First-principles data

rev-vdW-DF2 gives the band of the bend of OH bonded to Al and Si (one mode per cell) at the reacting site after the step Al-O-H* + HfCl4 → Al-O-HfCl3* + HCl (earlier: AlMe3 monomer binds at O-H and loses Me as CH4, then H2O replaces the grafted group's Me with OH, releasing CH4 (twice)) on (101)-oriented alpha-cristobalite SiO2 with 4.9 Q3 Si-OH surface sites per nm² (cell area 1.6 nm²) (remark: such values missed their lab check in r2SCAN+rVV10; the product may have lower forms) a harmonic normal-mode frequency of 1192 cm-1.

r²SCAN+rVV10 gives the band of the symmetric Ge-H stretch of GeH2 bonded to two Ge (one mode per cell) at the reacting site after the step Ge2H6(g) → Ge2H5* + H* (at the two atoms of one dimer (bare Si and bare Ge)) on clean Si(001)-2×1 (2.4 nm² cell) (remark: the product may have lower forms) a harmonic normal-mode frequency of 2106 cm-1, a ν_anh (Morse estimate) of 2027 cm-1 and a harmonic frequency ω of the deuterated analog (D for H) of 1497 cm-1.

HSE06 at r²SCAN's lattice predicts that B on Si's site next to Ga on Si's site in 4H-SiC (P63mc) (4H polytype, charge -1, C1 symmetry, local vibrational mode: the 3rd highest of 3, in a phonon gap) (remark: its lab check passed, but had no case like this) has a harmonic vibrational frequency (96-site supercell, single k-point) of 657 cm-1.

r²SCAN+rVV10 gives the band of the O-H stretch of hydrogen-bonded OH bonded to two Zn (one mode per cell) at the reacting site before the step O-AlCl2* + H2O → O-AlCl(OH)* + HCl (earlier: AlCl3 monomer binds at O-H and loses Cl as HCl) on amorphous InGaZnO4 surface carrying 6.9 × 10¹⁴ OH/cm² (cell area 1.2 nm²) (remark: such values missed their lab check in r2SCAN+rVV10; one small patch, and a learned potential made the glass) a harmonic normal-mode frequency of 3651 cm-1 and a harmonic frequency ω of the deuterated analog (D for H) of 2658 cm-1.

DFT-PBEsol gives the band of the N-H stretch of NH bonded to two Si (2 modes per cell) on amorphous Si3N4 with 4.3 F and 4.3 NH per nm² (1.2 nm² cell) (remark: such values missed their lab check in r2SCAN+rVV10; one small patch, and a learned potential made the glass) an intensity-weighted average harmonic wavenumber of 3496 cm-1.

DFT-PBEsol predicts that the band of the bend of OH bonded to Hf and Mo (mixed with the Hf-O stretch of OH bonded to Hf and Mo; the lower in wavenumber of 2 such; one mode per cell) at the reacting site after the step O-MoF5* + H2O → O-MoF4(OH)* + HF (earlier: MoF6 binds at O-H and loses F as HF) on OH-covered monoclinic HfO2(-111) (2.3 terminal OH nm⁻², 2.3 bridging OH nm⁻²) (cell area 1.3 nm²) (remark: such values missed their lab check in r2SCAN+rVV10; other bonds also changed, which the equation doesn't show; the product may have lower forms; less sure, as it couples to atoms that were held) has a harmonic normal-mode frequency of 407 cm-1.

HSE06 at r²SCAN's lattice predicts that Al on Ga's site next to a vacancy of Ga in wurtzite GaN (P63mc) (charge -3, C1 symmetry, local vibrational mode: the highest of 5 found about its light atoms, mainly a stretch of N-Al) has a mode frequency (harmonic) of 862 cm-1.

DFT-PBEsol gives the band of the antisymmetric Mo-O stretch of O bonded to two Al and Mo (mixed with the skeletal bend at Al bonded to six O; 2 modes per cell) at the reacting site after the step O-H* + (O)2MoF4* → (O)3MoF3* + HF (earlier: MoF6 binds at O-H and loses F as HF, then the grafted group loses F as HF to another O-H) on hydroxylated α-Al2O3(0001) with a bridging OH density of 15.3 nm⁻² (cell area 1.4 nm²) (remark: such values missed their lab check in r2SCAN+rVV10; the product may have lower forms; less sure, as it couples to atoms that were held) an intensity-weighted average harmonic wavenumber of 727 cm-1.

RPBE gives W-site Ta next to S-site N in 2H-S2W (2H polytype, at the measured lattice, charge -1, Cs symmetry, local vibrational mode: the 2nd highest of 4, mainly a stretch of Ta-N) a mode frequency (harmonic) of 590 cm-1.

RPBE at r²SCAN's lattice predicts that Al-site Si next to Al-site Si in AlN (aluminum nitride) (charge 0, C1 but nearly Cs symmetry, local vibrational mode: the highest of 2, mainly a stretch of N-Si) (remark: may lie within the host's longitudinal optical band) has a mode frequency (harmonic) of 894 cm-1.

rev-vdW-DF2 gives the band of the rock of CH3 bonded to N (the 2nd highest in wavenumber of 4 such; one mode per cell) at the reacting site after the step SiMe3(NMe2) → SiMe3* + NMe2* on bare Cu(110) surface (cell area 1.1 nm²) (remark: such values missed their lab check in r2SCAN+rVV10; the product may have lower forms) a harmonic normal-mode frequency of 1102 cm-1.

PBEsol at r²SCAN's lattice predicts that O on P's site next to P on In's site in zinc-blende InP (F-43m) (charge +1, C3v symmetry, local vibrational mode: the 3rd highest of 7 found about its light atoms) (remark: further local modes may be missing) has a harmonic vibrational frequency (64-site supercell, single k-point) of 366 cm-1.

r²SCAN+rVV10 predicts that the band of the Ir-H stretch of IrH bonded to 9 Ir (one mode per cell) at the reacting site after the step Pt(MeCp)Me3 → C9H15Pt* + H* (Pt(MeCp)Me3 dissociates at a C-H bond of the ring's methyl) on bare Ir(111) surface (cell area 1.0 nm²) (remark: such values missed their lab check in r2SCAN+rVV10; the product may have lower forms) has a harmonic normal-mode frequency of 2177 cm-1, a ν_anh (Morse estimate) of 2091 cm-1 and a harmonic frequency ω of the deuterated analog (D for H) of 1543 cm-1.

DFT-PBEsol predicts that the band of the rock of CH3 bonded to N (the 2nd highest in wavenumber of 3 such; 2 modes per cell) at the reacting site after the step SiMe3(NMe2) → SiMe3* + NMe2* on bare Ag(111) surface (cell area 1.2 nm²) (remark: such values missed their lab check in r2SCAN+rVV10; the product may have lower forms) has an intensity-weighted average harmonic wavenumber of 1057 cm-1.

DFT-PBEsol predicts that the band of the wag of SH2 bonded to Zn (mixed with the rock of SH2 bonded to Zn; the higher in wavenumber of 2 such; one mode per cell) at the reacting site after the step S-H* + SiMe3(NMe2) → S-SiMe3* + HNMe2 on mixed adlayer of H2S, SH and H on sphalerite-structure ZnS(110), formed by adsorbing one molecule per top-layer Zn and dissociating a third of the molecules (cell area 1.2 nm²) (remark: the product may have lower forms) has a harmonic normal-mode frequency of 807 cm-1.

rev-vdW-DF2 predicts that the band of the scissor of BH2 bonded to Ge (one mode per cell) at the reacting site after the step BH3(g) → BH2* + H* (at two bonded surface atoms (bare Ge and bare Ge)) on H/Ge(110) (H-capped everywhere but the reacting site) (cell area 1.4 nm²) (remark: the product may have lower forms) has a harmonic normal-mode frequency of 1076 cm-1.

PBEsol at r²SCAN's lattice gives the Ga vacancy next to In-site Si in CuAu-I ordered In0.5Ga0.5As (P-4m2, no. 115) (In and Ga in alternate (001) planes (the real alloy is mostly random), charge -2, C1 symmetry, local vibrational mode: the 3rd highest of 3) a harmonic vibrational frequency (64-site supercell, single k-point) of 332 cm-1.

rev-vdW-DF2 gives the band of the C-N stretch of NH bonded to C and two Mo (mixed with the bend of CH bonded to two C and two Mo; one mode per cell) at the reacting site after the step aniline → NHPh* + H* (aniline dissociates at a bond to H) on bare Mo(110) (1.1 nm² cell) (remark: such values missed their lab check in r2SCAN+rVV10; the product may have lower forms) a harmonic normal-mode frequency of 1174 cm-1.

PBEsol at r²SCAN's lattice gives Mg on Ga's site next to interstitial H in zinc-blende GaP (F-43m) (charge 0, Cs symmetry, local vibrational mode: the 3rd highest of 6) (remark: the cell may be too small) a harmonic vibrational frequency (64-site supercell, single k-point) of 479 cm-1.

r²SCAN+rVV10 predicts that the band of the symmetric Ru-Al stretch of Al bonded to two C and three Ru (mixed with the motion of the slab's own bonds; one mode per cell) at the reacting site after the step AlMe3 → AlMe2* + Me* on bare Ru(0001) (1.0 nm² cell) (remark: such values missed their lab check in r2SCAN+rVV10; the product may have lower forms) has a harmonic normal-mode frequency of 301 cm-1 and a harmonic frequency ω of the deuterated analog (D for H) of 284 cm-1.

RPBE at r²SCAN's lattice predicts that the O self-interstitial in bixbyite O3Y2 (charge 0, C1 symmetry, local vibrational mode: the only one, mainly a stretch of O-O) (remark: its lab check passed, but had no case like this) has a mode frequency (harmonic) of 879 cm-1.

PBEsol at r²SCAN's lattice gives Ge-site P next to Si-site Ga in zinc-blende Si0.5Ge0.5 (an ordered alloy, charge 0, C3v symmetry, local vibrational mode: the 2nd highest of 4, mainly a stretch of Ga-P, in a phonon gap) (remark: its lab check passed, but had no case like this) a harmonic vibrational frequency (64-site supercell, single k-point) of 290 cm-1.

DFT (r2SCAN) gives S-site Se next to S-site C in molybdenite (MoS2) (P6_3/mmc, no. 194) (2H polytype, at the measured lattice, charge 0, C3v symmetry, local vibrational mode: the highest of 3, 2-fold degenerate) a mode frequency (harmonic) of 628 cm-1, a wavenumber ν̃ in the harmonic approximation from the smaller displacement set of the XC functional comparison of 631 cm-1 and a harmonic frequency with ¹³C substituted for ¹²C at the defect C atom of 605 cm-1.

DFT (r2SCAN) gives the As vacancy next to As-site C in GaAs (gallium arsenide) (charge +2, Cs symmetry, local vibrational mode: the 3rd highest of 3, mainly a stretch of Ga-C) a mode frequency (harmonic) of 512 cm-1, a harmonic vibrational frequency (64-site supercell, single k-point) of 499 cm-1 and a harmonic frequency with ¹³C substituted for ¹²C at the defect C atom of 493 cm-1.